According to Meep, on r²SCAN with the gap of HSE06, Ca2Sr2BaGe2N6 [C2/m, no. 12] has an extinction ratio of the wire-grid polariser at a wavelength of 193 nm of 44.8 dB and a WGP transmittance at 193 nm of 27 %.
According to an index that was given by hand, CaAg2S2 [P-3m1] (gap: HSE06, wavelength: 193, period: 100, width: 30, height: 150) (remark: with an index that was given by hand) has an extinction ratio of the wire-grid polariser at a wavelength of 193 nm of 58.0 dB, a WGP transmittance at 193 nm of 28 %, a film n at 193 nm of 2.22 and a film extinction coefficient at 193 nm of 1.16.
At the Meep, on r²SCAN+U with the gap of HSE06 level, Cu3ZrO4 [C2/m] shows an extinction ratio of the wire-grid polariser at a wavelength of 193 nm of 30.0 dB and a WGP transmittance at 193 nm of 29 %.
At the Meep, on r²SCAN with the gap of HSE06 level, SrErNiH5 (strontium erbium nickel hydride) [P2_1/m, no. 11] shows an extinction ratio of the wire-grid polariser at a wavelength of 193 nm of 50.8 dB and a WGP transmittance at 193 nm of 27 %.
According to Meep, on r²SCAN, Ta3B2C [Cmmm, no. 65] has an extinction ratio of the wire-grid polariser at a wavelength of 193 nm of 26.3 dB and a WGP transmittance at 193 nm of 29 %.
At the an index that was given by hand level, Cu3WO6 (copper tungsten oxide) [Pa-3, no. 205] (gap: HSE06, wavelength: 193, period: 100, width: 30, height: 150) (remark: a lower bound, with an index that was given by hand) shows an extinction ratio of the wire-grid polariser at a wavelength of 193 nm of 64.4 dB.
At the Meep, on r²SCAN+U with the gap of VASP's G0W0 from r²SCAN level, NiV2O6 (nickel vanadium oxide) [C2/m, no. 12] (gap: G0W0, wavelength: 193, period: 100, width: 30, height: 150) shows an extinction ratio of the wire-grid polariser at a wavelength of 193 nm of 42.3 dB and a WGP transmittance at 193 nm of 27 %.
According to Meep, on r²SCAN, La2AsCl2 [R-3m, no. 166] (gap: HSE06, wavelength: 193, period: 100, width: 30, height: 150) has an extinction ratio of the wire-grid polariser at a wavelength of 193 nm of 36.6 dB and a WGP transmittance at 193 nm of 27 %.
According to Meep, on r²SCAN+U with the gap of HSE06, Fe2CrTi2O8 (iron chromium titanium oxide) [Pc, no. 7] has an extinction ratio of the wire-grid polariser at a wavelength of 193 nm of 37.0 dB and a WGP transmittance at 193 nm of 27 %.
At the Meep, on r²SCAN+rVV10 with the gap of HSE06 level, WBiSbO6 [Pca2_1, no. 29] shows an extinction ratio of the wire-grid polariser at a wavelength of 193 nm of 30.6 dB and a WGP transmittance at 193 nm of 26 %.
According to Meep, on r²SCAN with the gap of HSE06, SrSbO2Br [Cmcm, no. 63] (gap: HSE06, wavelength: 193, period: 100, width: 30, height: 150) has an extinction ratio of the wire-grid polariser at a wavelength of 193 nm of 32.0 dB and a WGP transmittance at 193 nm of 23 %.
According to an index that was given by hand, Ca3Pd2O6 (calcium palladium oxide) [C2/c, no. 15] (gap: HSE06, wavelength: 193, period: 100, width: 30, height: 150) (remark: with an index that was given by hand) has an extinction ratio of the wire-grid polariser at a wavelength of 193 nm of 49.6 dB, a WGP transmittance at 193 nm of 27 %, a film n at 193 nm of 2.21 and a film extinction coefficient at 193 nm of 1.21.
At the Meep, on r²SCAN with the gap of HSE06 level, BaSrMg4N4 (barium strontium magnesium nitride) [P-3m1, no. 164] shows an extinction ratio of the wire-grid polariser at a wavelength of 193 nm of 40.0 dB and a WGP transmittance at 193 nm of 26 %.
At the Meep, on r²SCAN with the gap of HSE06 level, Ti2CsSbO6 [P2_1/m, no. 11] shows an extinction ratio of the wire-grid polariser at a wavelength of 193 nm of 30.9 dB and a WGP transmittance at 193 nm of 31 %.
At the Meep, on r²SCAN level, MgNiSc3N4 [Cmcm] shows an extinction ratio of the wire-grid polariser at a wavelength of 193 nm of 37.4 dB and a WGP transmittance at 193 nm of 27 %.
According to Meep, on r²SCAN+rVV10 with the gap of HSE06, In2Cs2TeS3 [C2/c, no. 15] has an extinction ratio of the wire-grid polariser at a wavelength of 193 nm of 33.6 dB and a WGP transmittance at 193 nm of 25 %.